Simulation summary

We ran transition-state theory on HSE06-D3(BJ)//r2SCAN+rVV10 with a CCSD(T) cluster correction on the reaction N-Si(SiCl3)Cl2* + NH2 → N-Si(SiCl3)Cl(NH2)* + Cl (ligand's substitution by a radical; following N-H* + Si2Cl6 → N-Si(SiCl3)Cl2* + HCl; the grafted Si is bonded to one NH of the surface; SiCl3 = trichlorosilyl) on NH2/NH-terminated β-Si3N4(0001) (6.0 and 6.0 nm⁻², respectively) (cell area 1.50 nm²) (remark: not checked against measurements; a barrierless path may exist) and found that its decadic logarithm of the rate of passage over the barrier (s⁻¹ per empty site) starting from gas at 1 Torr and 100 °C is -3.6, its decadic logarithm of the rate of passage over the barrier (s⁻¹ per empty site) starting from gas at 1 Torr and 200 °C is -2.5, its decadic logarithm of the rate of passage over the barrier (s⁻¹ per empty site) starting from gas at 1 Torr and 300 °C is -1.7, its decadic logarithm of the rate of passage over the barrier (s⁻¹ per empty site) starting from gas at 1 Torr and 400 °C is -1.1, its common logarithm of the rate constant in s⁻¹ for passing over the barrier from the start of the reaction path at 100 °C is 4.1 and its common logarithm of the rate constant in s⁻¹ for passing over the barrier from the start of the reaction path at 200 °C is 5.6.
We ran transition-state theory on r2SCAN+rVV10 on the etch step (*O)3SiF + H2O(g) → (*O)2SiF(OH) + *OH (H2O breaking the Si-O back bond; biaxially strained by +2%) on α-cristobalite SiO2(101) slab terminated by 4.9 single Si–OH groups per nm² of surface (cell area 1.70 nm²) (remark: this method missed its lab check on barriers; a higher saddle may lie on the way) and found that its log base 10 of the number of barrier crossings per second per open site from the gas at 250 °C and 1 Torr is -6.4, its log base 10 of the number of barrier crossings per second per open site from the gas at 600 °C and 1 Torr is -2.9, its log10 of the forward rate constant (s⁻¹) at 25 °C, starting from the adsorbed reactant is -13.1, its log10 of the forward rate constant (s⁻¹) at 250 °C, starting from the adsorbed reactant is -2.1 and its log10 of the forward rate constant (s⁻¹) at 600 °C, starting from the adsorbed reactant is 3.7.
When the etch step (*Ge)SiF3 + H2O(g) → *GeH + SiF3(OH)(g) (H2O breaking the last Si-Ge back bond) on H-covered Ge(111) with one adatom bound to each topmost Ge (cell area 1.25 nm²) is calculated with transition-state theory on rev-vdW-DF2//r2SCAN+rVV10 (remark: r2SCAN+rVV10 missed its lab check on barriers), the log base 10 of the number of barrier crossings per second per open site from the gas at 25 °C and 1 Torr is -15.4, the log base 10 of the number of barrier crossings per second per open site from the gas at 250 °C and 1 Torr is -7.8, the log base 10 of the number of barrier crossings per second per open site from the gas at 600 °C and 1 Torr is -3.6 and the log10 of the forward rate constant (s⁻¹) at 25 °C, starting from the adsorbed reactant is -8.1.
We ran transition-state theory on HSE06-D3(BJ)//r2SCAN+rVV10 with a ωB97M-V cluster correction on the reaction C2H4(g) → C2H4* (addition to dangling bonds; one C atom bonds to each site) at the two atoms of the upper terrace's last dimer (bare Si and bare Si) on otherwise H-covered Si(001)-2×1 with rebonded SB steps (4.73 nm² cell) (remark: r2SCAN+rVV10 missed its lab check on barriers) and found that its decadic logarithm of the rate per available site in 1/s, from the gas phase over the barrier, at 1 Torr and 400 °C is 4.0, its decadic logarithm of the rate per available site in 1/s, from the gas phase over the barrier, at 1 Torr and 600 °C is 3.6, its decadic logarithm of the rate per available site in 1/s, from the gas phase over the barrier, at 1 Torr and 800 °C is 3.3, its decadic logarithm of the rate per available site in 1/s, from the gas phase over the barrier, at 1 Torr and 1000 °C is 3.2, its base-10 logarithm of the rate constant (s⁻¹) at 400 °C, with the adsorbed state as the initial state is 11.6 and its base-10 logarithm of the rate constant (s⁻¹) at 600 °C, with the adsorbed state as the initial state is 11.8.